DFT results

monoclinic NaLiP₂O₆ (space group No. 15)
functional: DFT-r2SCAN
modulus of the lithium nuclear quadrupole coupling e²Qq/h: 0.188 MHz
max. NQR freq. (Li): 0.095 MHz
electric field gradient V_zz at P: -8.21 ×10²¹ V/m²
P quadrupolar asymmetry parameter η_Q: 0.39

orthorhombic SrAg₃Al₂ (space group No. 62)
functional: DFT-r2SCAN
modulus of the aluminum nuclear quadrupole coupling e²Qq/h: 3.21 MHz
max. NQR freq. (Al): 0.902 MHz